Gd7Tl3C2 [No. 65] was studied in r²SCAN, where its bulk modulus equals 68 GPa.
Within r²SCAN, Li2ZnGe [No. 194] is found to have a bulk modulus of 47 GPa.
Y3Ir2Pt2Ga4 [No. 71] was studied in PBE, where its bulk modulus equals 119 GPa.
Within r²SCAN, MgNi2RuB2 [P6222] (no spin) is found to have a bulk modulus of 209 GPa.
Within PBE, VSi2O6 [P42/mnm] is found to have a bulk modulus of 256 GPa.
Nb2VAlB8 [No. 191] was studied in r²SCAN, where its bulk modulus equals 258 GPa.
BaNiGe [No. 62] was studied in r²SCAN, where its bulk modulus equals 46 GPa.
Within r²SCAN, HfZn3 [Pm-3m] is found to have a bulk modulus of 113 GPa.